Calculated properties

## adsorbed CH$_2$C on the Al-terminated ZrAl$_3$(110) slab in the D0₂₃ structure
rev-vdW-DF2 results
shortest bond from adsorbate C to surface Al: 1.96 Å
shortest bond from adsorbate C to surface Zr: 2.44 Å
C-C bond length within the adsorbate: 1.40 Å
C-H bond length within the adsorbate: 1.10 Å

## Cp adsorbed on Al/Cu-terminated θ-CuAl2(101)
rev-vdW-DF2 results
shortest bond from adsorbate C to surface Al: 2.14 Å
shortest bond from adsorbate C to surface Cu: 2.31 Å
longest C-C bond length within the adsorbate: 1.45 Å

## CH$_3$C(CH$_2$)OH adsorbate on NiAl(100), Al-terminated
rev-vdW-DF2 results
shortest bond from adsorbate C to surface Al: 2.05 Å
shortest bond from adsorbate O to surface Al: 1.93 Å
longest C-C bond length within the adsorbate: 1.54 Å
C-O bond length within the adsorbate: 1.55 Å

## CH$_3$N(CH)CH$_2$CH$_2$N(CH$_3$)CH$_3$ adsorbate on Ni$_2$Al$_3$(10$\bar{1}$1), Al-terminated
rev-vdW-DF2 results
shortest bond from adsorbate C to surface Al: 2.03 Å
shortest bond from adsorbate N to surface Al: 2.19 Å
longest C-N bond length within the adsorbate: 1.52 Å
C-C bond length within the adsorbate: 1.53 Å

## Al(CH3CH(CH2)CH3)3 adsorbed on Al-terminated RuAl(100) precovered with 6.2 CO per nm², 1.61 nm² cell
rev-vdW-DF2 results
remark: the layer rearranges into a higher form than its reference, and a lower one may exist; an adsorbed state may be short-lived
shortest bond from adsorbate C to surface Al: 2.45 Å
shortest bond from adsorbate H to surface Al: 2.00 Å
longest Al-C bond length within the adsorbate: 2.09 Å
longest C-C bond length within the adsorbate: 1.54 Å